| Compound | Case | Method | Remark | Thermochemical reaction threshold ΔE(0 K) [eV] |
|---|---|---|---|---|
| gas-phase dissociative electron attachment e⁻ + TiCl3(NMe2) → TiCl2(NMe2) + Cl⁻ | - | r²SCAN-D4//ωB97X-D3(BJ) | not checked against measurements | 0.81 |
| gas-phase dissociative electron attachment e⁻ + BMeBr2 → BMeBr + Br⁻ | - | PBE0-D3(BJ)//ωB97X-D3(BJ) | not checked against measurements | 1.09 |
| gas-phase dissociative electron attachment e⁻ + GaMe(O2CH) → Ga(O2CH) + CH3⁻ | - | CCSD(T)//ωB97X-D3(BJ) | not checked against measurements | 0.98 |
| polar dissociation of an isolated CHFClI molecule to CFClI⁺ and H⁻ by electron impact | - | PBE0-D3(BJ)//ωB97X-D3(BJ) | not checked against measurements | 11.22 |
| the gas-phase dissociative ionization e⁻ + AlCl(OH)2 → Al(OH)2 + Cl⁺ + 2 e⁻ | - | ωB97M-V//ωB97X-D3(BJ) | not checked against measurements | 18.16 |
| gas-phase dissociative electron attachment e⁻ + Se(NMe2)(OH) → Se(OH) + NMe2⁻ | - | ωB97M-V//ωB97X-D3(BJ) | not checked against measurements | 1.75 |
| gas-phase dissociative electron attachment e⁻ + ZnMe(NCO) → ZnMe + NCO⁻ | - | r²SCAN-D4//ωB97X-D3(BJ) | not checked against measurements | 1.11 |
| gas-phase dissociative electron attachment e⁻ + ZrCp(NMe2) → ZrCp + NMe2⁻ | - | PBE0-D3(BJ)//ωB97X-D3(BJ) | not checked against measurements; a ground state's spin is unsure | 3.24 |
| the gas-phase ion-pair formation e⁻ + WF5(OH) → WF5⁺ + OH⁻ + e⁻ | - | B2GP-PLYP-D3(BJ)//ωB97X-D3(BJ) | not checked against measurements | 11.45 |
| gas-phase dissociative electron attachment e⁻ + ZnH(hmds) → Zn(hmds) + H⁻ | hmds: bis(trimethylsilyl)amido | PBE0-D3(BJ)//ωB97X-D3(BJ) | not checked against measurements | 2.77 |
| gas-phase DEA reaction VOCl3 + e⁻ → VCl3 + O⁻ | - | r²SCAN-D4//ωB97X-D3(BJ) | not checked against measurements | 4.64 |
| the gas-phase dissociative ionization e⁻ + Bi(SiH3) → Bi⁺ + SiH3 + 2 e⁻ | - | B2GP-PLYP-D3(BJ)//ωB97X-D3(BJ) | not checked against measurements; an atom's spin-orbit lowering may be too small | 9.24 |
| gas-phase DEA reaction SnF2I + e⁻ → SnFI + F⁻ | - | CCSD(T)//ωB97X-D3(BJ) | not checked against measurements | -0.38 |
| gas-phase DEA process e⁻ + B(SH) → B + SH⁻ | - | ωB97M-V//ωB97X-D3(BJ) | not checked against measurements | 1.91 |
| gas-phase dissociative electron attachment e⁻ + Ta(NtBu)(NMe2)2 → Ta(NMe2)2 + NtBu⁻ | - | r²SCAN-D4//ωB97X-D3(BJ) | not checked against measurements | 5.72 |
| gas-phase DEA reaction C2F5Cl + e⁻ → CF3CFCl + F⁻ | parent molecule: chloropentafluoroethane | r²SCAN-D4//ωB97X-D3(BJ) | not checked against measurements | 1.52 |